Computed values

When InS (R-3m) is calculated with r2SCAN and r2SCAN+rVV10, the εs is 8.7.
When B4 magnesium selenide is calculated with r2SCAN and r2SCAN+rVV10, the εs is 6.7.